Simulation summary

r2SCAN+rVV10 gives IrAs₃ (110) on a BaSnO₃ (110) substrate, lattice match 2 a work of separation of 1.74 J/m², a shortest distance across of 1.80 Å and an interface dipole of -0.169 eV.